Calculated properties

Pt2Bi3Te (P-3, No. 147), Sb_Bi, 1 in 18 | DFT-r2SCAN | lattice constant a 8.145 Å | unit-cell edge length c 5.621 Å | mean dopant-site bond length (CN = 3) 2.692 Å | relative change in volume per atom -0.459 %